r²SCAN+rVV10 run on tungsten disulphide (WS2) (P63/mmc, #194), 2H polytype, in tension along [0001], other stresses relaxed finished: deformation energy ΔE at 12.5% strain in tension = 19.6 meV per atom
DFT (r2SCAN) run on copper (Cu) (Fm-3m, #225), ordered alloy formed by replacing 1 out of every 16 Cu atoms with Y, neutral Cu15Y cell of symmetry Im-3m, in tension along [110], other stresses relaxed finished: deformation energy ΔE at 1% strain in tension = 0.4 meV per atom, deformation energy ΔE at 2.5% strain in tension = 2.1 meV per atom, deformation energy ΔE at 3.8% strain in tension = 4.3 meV per atom, deformation energy ΔE at 4.4% strain in tension = 5.5 meV per atom, deformation energy ΔE at 5% strain in tension = 6.8 meV per atom, deformation energy ΔE at 5.8% strain in tension = 8.4 meV per atom
DFT (r2SCAN) run on boron phosphide (BP) (F-43m, #216), in shear on (111) along [-1-12], other stresses relaxed finished: stored elastic energy under 1.4% shear deformation = 1.1 meV per atom, stored elastic energy under 3.5% shear deformation = 7.2 meV per atom, stored elastic energy under 7% shear deformation = 29.5 meV per atom, stored elastic energy under 10.5% shear deformation = 67.4 meV per atom, stored elastic energy under 14% shear deformation = 121.4 meV per atom, stored elastic energy under 17.5% shear deformation = 191.2 meV per atom
DFT (r2SCAN) run on aluminum nitride (AlN) (P63mc, #186), ordered alloy formed by replacing 1 out of every 8 Al atoms with Be, wurtzite structure, neutral Al7BeN8 cell of symmetry P3m1, in tension along [0001], other stresses relaxed (remark: the cell distorts with no load, and only one orientation of that was followed) finished: deformation energy ΔE at 1% strain in tension = 0.7 meV per atom, deformation energy ΔE at 2.5% strain in tension = 4.8 meV per atom, deformation energy ΔE at 5% strain in tension = 19.7 meV per atom, deformation energy ΔE at 12.5% strain in tension = 123.6 meV per atom
r²SCAN+rVV10 run on GaS (P63/mmc), β-GaS-type structure, in tension along [0001], other stresses relaxed finished: deformation energy ΔE at 1% strain in tension = 0.3 meV per atom, deformation energy ΔE at 1.75% strain in tension = 0.7 meV per atom, deformation energy ΔE at 2.5% strain in tension = 1.3 meV per atom, deformation energy ΔE at 3.8% strain in tension = 2.8 meV per atom
DFT (r2SCAN) run on indium(III) arsenide (InAs) (F-43m, #216), in biaxial tension in (110), equal strains in the plane, free along its normal finished: elastic strain energy per atom under a biaxial strain of 0.8% = 1.3 meV per atom, elastic strain energy per atom under a biaxial strain of 2% = 7.9 meV per atom, elastic strain energy per atom under a biaxial strain of 4% = 30.8 meV per atom, elastic strain energy per atom under a biaxial strain of 6% = 67.3 meV per atom, elastic strain energy per atom under a biaxial strain of 8% = 115.4 meV per atom, elastic strain energy per atom under a biaxial strain of 10% = 173.1 meV per atom
DFT (r2SCAN) run on vanadium disilicide (VSi2) (P6222, #180), C40 structure, in tension along [2-1-10], other stresses relaxed (remark: run without spin, though a magnetic state lies lower at the highest stress) finished: deformation energy ΔE at 1% strain in tension = 1.5 meV per atom, deformation energy ΔE at 2.5% strain in tension = 8.7 meV per atom, deformation energy ΔE at 5% strain in tension = 32.5 meV per atom, deformation energy ΔE at 7.5% strain in tension = 68.2 meV per atom, deformation energy ΔE at 10% strain in tension = 113.2 meV per atom, deformation energy ΔE at 12.5% strain in tension = 164.7 meV per atom
DFT (r2SCAN) run on Rh2Si (Pnma), Co2Si-type structure, axes b < a < c, in shear on (101) along [010], other stresses relaxed finished: stored elastic energy under 1.4% shear deformation = 0.9 meV per atom, stored elastic energy under 3.5% shear deformation = 5.9 meV per atom, stored elastic energy under 7% shear deformation = 23.0 meV per atom, stored elastic energy under 10.5% shear deformation = 48.7 meV per atom, stored elastic energy under 12.2% shear deformation = 63.3 meV per atom, stored elastic energy under 14% shear deformation = 77.9 meV per atom
r²SCAN+rVV10 run on BN (P63/mmc), layered hexagonal structure, in tension along [10-10], other stresses relaxed finished: deformation energy ΔE at 1% strain in tension = 2.4 meV per atom, deformation energy ΔE at 2.5% strain in tension = 14.7 meV per atom, deformation energy ΔE at 5% strain in tension = 56.7 meV per atom, deformation energy ΔE at 7.5% strain in tension = 122.8 meV per atom, deformation energy ΔE at 10% strain in tension = 209.2 meV per atom, deformation energy ΔE at 12.5% strain in tension = 311.7 meV per atom
DFT (r2SCAN) run on Hf (P63/mmc), in tension along [10-10], other stresses relaxed (remark: past the first instability in r2SCAN) finished: deformation energy ΔE at 7.5% strain in tension = 52.4 meV per atom, deformation energy ΔE at 10% strain in tension = 86.8 meV per atom, deformation energy ΔE at 12.5% strain in tension = 124.3 meV per atom, deformation energy ΔE at 15% strain in tension = 163.6 meV per atom, deformation energy ΔE at 17.5% strain in tension = 204.5 meV per atom, deformation energy ΔE at 20% strain in tension = 246.5 meV per atom
DFT (r2SCAN) run on W (Im-3m), ordered alloy with Ta on 1 of 16 W sites, neutral W15Ta cell of symmetry Pm-3m, in tension along [100], other stresses relaxed finished: deformation energy ΔE at 15% strain in tension = 311.6 meV per atom, deformation energy ΔE at 17.5% strain in tension = 385.7 meV per atom, deformation energy ΔE at 18.8% strain in tension = 422.0 meV per atom, deformation energy ΔE at 20% strain in tension = 457.2 meV per atom
DFT (r2SCAN) run on Ru (Fm-3m), in tension along [110], other stresses relaxed (remark: past the first instability in r2SCAN) finished: deformation energy ΔE at 5% strain in tension = 46.1 meV per atom, deformation energy ΔE at 7.5% strain in tension = 97.5 meV per atom, deformation energy ΔE at 10% strain in tension = 162.1 meV per atom, deformation energy ΔE at 12.5% strain in tension = 235.5 meV per atom, deformation energy ΔE at 15% strain in tension = 313.2 meV per atom, deformation energy ΔE at 17.5% strain in tension = 390.3 meV per atom
DFT (r2SCAN) run on vanadium trialuminide (VAl3) (I4/mmm, #139), D022 structure, in tension along [110], other stresses relaxed finished: deformation energy ΔE at 1% strain in tension = 1.4 meV per atom, deformation energy ΔE at 2.5% strain in tension = 8.1 meV per atom, deformation energy ΔE at 5% strain in tension = 30.3 meV per atom, deformation energy ΔE at 7.5% strain in tension = 63.3 meV per atom, deformation energy ΔE at 10% strain in tension = 104.8 meV per atom, deformation energy ΔE at 12.5% strain in tension = 152.3 meV per atom
DFT (r2SCAN) run on indium(III) phosphide (InP) (F-43m, #216), ordered alloy formed by replacing 1 out of every 8 In atoms with Mg, neutral In7MgP8 cell of symmetry F-43m, in tension along [111], other stresses relaxed finished: deformation energy ΔE at 15% strain in tension = 149.2 meV per atom, deformation energy ΔE at 16.6% strain in tension = 177.8 meV per atom, deformation energy ΔE at 17.5% strain in tension = 195.2 meV per atom, deformation energy ΔE at 18.1% strain in tension = 206.4 meV per atom, deformation energy ΔE at 18.8% strain in tension = 217.1 meV per atom, deformation energy ΔE at 20% strain in tension = 234.2 meV per atom
DFT (r2SCAN) run on indium (In) (I4/mmm, #139), body-centred tetragonal structure, in shear on (011) along [100], other stresses relaxed (remark: in r2SCAN the structure is unstable, or nearly so, even before it's strained; past the peak, where the crystal may have given way) finished: stored elastic energy under 7.9% shear deformation = 2.5 meV per atom
DFT (r2SCAN) run on SnAg3 (Pmmn, #59), D0a structure, axes b < c < a, in shear on (010) along [001], other stresses relaxed finished: stored elastic energy under 1.4% shear deformation = 0.4 meV per atom, stored elastic energy under 3.5% shear deformation = 2.2 meV per atom, stored elastic energy under 7% shear deformation = 8.2 meV per atom, stored elastic energy under 8.8% shear deformation = 12.2 meV per atom, stored elastic energy under 9.6% shear deformation = 14.5 meV per atom, stored elastic energy under 10.5% shear deformation = 16.7 meV per atom